| Crystal | Case | Functional | Remark | Result |
|---|---|---|---|---|
| Al(111)/Sc-terminated ScB$_{2}$(11−21) (aluminium diboride type) | - | r²SCAN+rVV10 | - | work of separation W$_{sep}$ 2.01 J m⁻²; W$_{adh}$ (upper limit 2 × metal surface energy) 2.01 J m⁻²; wetting angle 19 deg; equilibrium interfacial distance d$_{0}$ 1.89 angstrom |
| Ba$_{2}$NF(10-11) (R-3m)/Ho$_{2}$O$_{3}$(110) (Ia-3) | - | r²SCAN+rVV10 with HSE06 band edges | 4f levels left out | valence band discontinuity ΔE$_{v}$ (positive if higher in the film) 2.24 eV; conduction band discontinuity ΔE$_{c}$ (positive if higher in the film) -1.46 eV |
| Bi in place of Si at the interface of CoSi2(001) on Si(001), sevenfold | 1.69×10¹⁴ per cm² | HSE06 | the contact is strongly strained; the reference site may not be converged; an idealized interface; the same calculation in r2SCAN failed its lab check | interface segregation energy E$_{seg}$ with respect to bulk Si -0.66 eV; impurity segregation energy (interface minus bulk CoSi$_{2}$) -1.71 eV; partitioning energy (bulk CoSi$_{2}$ minus bulk Si) 1.05 eV |
| TaGe$_{2}$(0001) (P6$_{2}$22) on Cr$_{2}$AlC(0001) (P6$_{3}$/mmc) | - | r²SCAN+rVV10 | - | work of separation W$_{sep}$ 5.21 J m⁻²; shortest interfacial contact distance 2.51 angstrom; contact potential difference (CPD) -0.22 eV |
| In$_{0.4375}$Al$_{0.5625}$As$_{0.25}$Sb$_{0.75}$–Al$_{0.9375}$In$_{0.0625}$Sb heterointerface on a (001) GaSb substrate | - | HSE06 + spin-orbit coupling | - | conduction band discontinuity ΔE$_{c}$ (positive if higher in the second layer) 0.240 eV; valence band discontinuity ΔE$_{v}$ (positive if higher in the first layer) 0.081 eV; calculated bandgap of the first layer 1.081 eV; calculated bandgap of the second layer 1.402 eV |
| MgAg/F-terminated diamond(001) stack | - | r²SCAN with HSE06 band edges | this method failed its lab check | n-type Schottky barrier 0.46 eV; p-type Schottky barrier 4.84 eV |
| ZrMo$_{2}$(110) (Fd-3m) on Al$_{2}$O$_{3}$(100) (C2/m) | - | r²SCAN+rVV10 | this method failed a lab check: work of separation | work of separation W$_{sep}$ 1.08 J m⁻² |
| BN(110) (F-43m) on Ni(110) (Fm-3m) | - | r²SCAN+rVV10 | this method missed its lab check | high-frequency relative permittivity ε$_{∞}$ of the film normal to the interface 4.48 |
| NbO(110) (Pm-3m)/ZnSnAs$_{2}$(110) (I-42d) interface | - | r²SCAN+rVV10 with HSE06 band edges | this method failed a lab check: a barrier's change between two metals on one substrate | n-type Schottky barrier 0.11 eV; p-type Schottky barrier 0.53 eV |
| In(001) (I4/mmm) on YCuS$_{2}$(100) (Pnma) | - | r²SCAN+rVV10 | this method failed a lab check: work of separation | work of separation W$_{sep}$ 0.45 J m⁻² |
| monolayer ZrS2 on Mo(111) | - | r²SCAN+rVV10 with HSE06 band edges | the sheet didn't stay whole; this method failed a lab check: a barrier's change between two contacts, against spectra | n-type Schottky barrier 0.535 eV; p-type Schottky barrier 1.451 eV |
| HfZrO$_{4}$(001) (P2$_{1}$) [ferroelectric hafnia (100)] on Ca$_{2}$Ge(001) (Pnma) | - | r²SCAN+rVV10 | - | work of separation W$_{sep}$ 1.30 J m⁻²; shortest interfacial contact distance 2.30 angstrom; interfacial dipole 1.13 eV |
| P-3m1 Sb2Te(0001) on P21/c SrNb2O6(011) | - | r²SCAN+rVV10 | - | shortest interfacial contact distance 2.57 angstrom; interfacial dipole 0.94 eV |
| ZrS$_{2}$(0001) (P-3m1)/Ba$_{3}$P$_{14}$(10-1) (P2$_{1}$/c) | - | r²SCAN+rVV10 with HSE06 band edges | - | valence band discontinuity ΔE$_{v}$ (positive if higher in the film) -0.45 eV; conduction band discontinuity ΔE$_{c}$ (positive if higher in the film) -1.21 eV |
| Nd(0001) (P6$_{3}$/mmc) on LaCuO$_{2}$(01-12) (R-3m) | - | r²SCAN+rVV10 | this method failed a lab check: work of separation | work of separation W$_{sep}$ 1.64 J m⁻² |
| TiO$_{2}$(110) (P4$_{2}$/mnm)/CdSiAs$_{2}$(101) (I-42d) | - | r²SCAN+rVV10 with HSE06 band edges | - | valence band discontinuity ΔE$_{v}$ (positive if higher in the film) -2.69 eV; conduction band discontinuity ΔE$_{c}$ (positive if higher in the film) -0.77 eV |
| Fm-3m Ir(110) on F-43m GaN(110) | - | r²SCAN+rVV10 | this method failed a lab check: work of separation | work of separation W$_{sep}$ 2.88 J m⁻² |
| Al(100) (Fm-3m) on MgSe$_{2}$(100) (Pa-3) | - | r²SCAN+rVV10 | - | shortest interfacial contact distance 2.43 angstrom; interfacial dipole -0.94 eV |
| Cu(111)/Al-terminated Ti$_{2}$AlN(0001) (211 MAX type) | - | r²SCAN+rVV10 | - | work of separation W$_{sep}$ 3.39 J m⁻²; W$_{adh}$ (upper limit 2 × metal surface energy) 3.39 J m⁻²; wetting angle 34 deg; equilibrium interfacial distance d$_{0}$ 2.11 angstrom |
| CuBr(110) (F-43m)/AlInAs$_{2}$(100) (P-4m2) [zincblende (110)], fit 3 | - | r²SCAN+rVV10 | this method missed its lab check | valence band discontinuity ΔE$_{v}$ (positive if higher in the film) 0.24 eV; conduction band discontinuity ΔE$_{c}$ (positive if higher in the film) -0.02 eV |
| Cu(111)/NaCl(001) (rock salt type) | - | r²SCAN+rVV10 | this method failed a lab check: a work of adhesion's change between two substrates | work of separation W$_{sep}$ 0.41 J m⁻²; W$_{adh}$ (upper limit 2 × metal surface energy) 0.41 J m⁻²; wetting angle 141 deg |
| TlInTe$_{2}$(110) (I4/mcm)/Nd$_{2}$O$_{2}$Se(0001) (P-3m1) | - | r²SCAN+rVV10 with HSE06 band edges | 4f levels left out | valence band discontinuity ΔE$_{v}$ (positive if higher in the film) 0.31 eV; conduction band discontinuity ΔE$_{c}$ (positive if higher in the film) -1.76 eV |
| NbSb$_{2}$(001) (C2/m) on Cu$_{2}$GeS$_{3}$(010) (Cc) | - | r²SCAN+rVV10 | - | shortest interfacial contact distance 2.48 angstrom; interfacial dipole -1.10 eV |
| SrH$_{2}$(001) (Pnma)/PbTiO$_{3}$(100) (P4mm) | - | r²SCAN+rVV10 with HSE06 band edges | - | valence band discontinuity ΔE$_{v}$ (positive if higher in the film) 1.06 eV; conduction band discontinuity ΔE$_{c}$ (positive if higher in the film) 2.41 eV |